Formula, Case, Theory, Remark, Result
Cl_O defect in a-Ga-Zn-O (Ga/Zn = 5/1), "charge +1, as a chloride ion, with Cl bonded to Zn at 2.33 Å, Ga at 2.38 Å, Zn at 2.44 Å", r²SCAN, a learned potential made the glass, "maximum harmonic wavenumber ν̃_max of the defect atoms, host held fixed 316 cm-1; net Bader charge of that chlorine atom -0.66 e"
nitrogen incorporated in place of oxygen in a low-density amorphous InGaZnO4 network (mass density 5.53 g/cm³), "charge -1, as a nitride ion, with N bonded to Zn at 1.99 Å, In at 2.16 Å, In at 2.24 Å, In at 2.33 Å, In at 2.50 Å", r²SCAN, a learned potential made the glass, "maximum harmonic wavenumber ν̃_max of the defect atoms, host held fixed 584 cm-1; net Bader charge of that nitrogen atom -1.56 e"
substitutional N at the O site in a-InGaZnO with In:Ga:Zn = 4:2:3, "charge -1, as a nitride ion, with N bonded to Ga at 1.88 Å, Zn at 2.02 Å, Zn at 2.09 Å, In at 2.22 Å", r²SCAN, a learned potential made the glass, "maximum harmonic wavenumber ν̃_max of the defect atoms, host held fixed 614 cm-1; net Bader charge of that nitrogen atom -1.55 e"
substitutional F at the O site in a-InGaZnO with In:Ga:Zn = 1:1:2, "charge +1, as a fluoride ion, with F bonded to Zn at 2.04 Å, Zn at 2.10 Å, Zn at 2.17 Å, Ga at 2.34 Å", r²SCAN, a learned potential made the glass, "maximum harmonic wavenumber ν̃_max of the defect atoms, host held fixed 342 cm-1; net Bader charge of that fluorine atom -0.80 e"
one absorbed water molecule (undissociated or split into a hydroxyl pair) in an amorphous oxide with cation ratio In:Ga:Zn = 1:3:2, "charge 0, as two hydroxyls, with O bonded to Ga at 1.81 Å, Zn at 1.97 Å, and O bonded to Ga at 1.91 Å, Ga at 2.05 Å, Zn at 2.24 Å", r²SCAN, a learned potential made the glass, "maximum harmonic wavenumber ν̃_max of the defect atoms, host held fixed 3025 cm-1; mean q_Bader of that O -1.33 e"
N on O's site in amorphous In-Ga-Zn oxide (In:Ga:Zn = 3:1:1), "charge -1, as a nitride ion, with N bonded to Zn at 1.87 Å, Zn at 1.92 Å, In at 2.08 Å, Zn at 2.11 Å", r²SCAN, a learned potential made the glass; in a larger cell the conduction band may take its electrons, "maximum harmonic wavenumber ν̃_max of the defect atoms, host held fixed 667 cm-1; net Bader charge of that nitrogen atom -1.50 e"
one added water molecule (whole or as two hydroxyls) in amorphous In-Ga-Zn oxide (In:Ga:Zn = 1:3:6), "charge 0, as two hydroxyls, with O bonded to Ga at 1.94 Å, Zn at 1.97 Å, Zn at 2.25 Å, and O bonded to Zn at 1.95 Å, Zn at 1.97 Å", r²SCAN, a learned potential made the glass, "maximum harmonic wavenumber ν̃_max of the defect atoms, host held fixed 3721 cm-1; mean q_Bader of that O -1.29 e"
Cl at an interstitial site in amorphous In-Ga-Zn oxide (In:Ga:Zn = 4:1:1 at. ratio), "charge -1, as a chloride ion, with Cl bonded to In at 2.59 Å, In at 2.72 Å, In at 2.72 Å", r²SCAN, a learned potential made the glass, "maximum harmonic wavenumber ν̃_max of the defect atoms, host held fixed 259 cm-1; net Bader charge of that chlorine atom -0.69 e"